PBEsol run on SrBaCs₂Te₂F₂ (P4mm) finished: volume = 31.5 Å³/atom
mBEEF run on TlLi₂Cl₃ (P-4m2) finished: volume = 23.4 Å³/atom
r2SCAN run on GaInAl₂N₄ (Cm) finished: volume = 11.9 Å³/atom
r2SCAN run on PdKCsH₄ (I-4m2) finished: volume = 22.2 Å³/atom